DFT results

Calculations on randomly distributed substitutional Ta on Sc sites in Al3Sc in Pm-3m (defect-to-lattice-site ratio 2.9:100, corresponding to 12% of the scandium positions) with PBEsol yield a typical distance from Ta to the nearest Ta of 5.14 Å, a typical distance from Ta to the nearest Sc of 4.03 Å, a typical distance from Ta to the nearest Al of 2.83 Å, a typical distance from Sc to the nearest Sc of 4.04 Å, a typical distance from Sc to the nearest Al of 2.86 Å and a typical distance from Al to the nearest Al of 2.86 Å.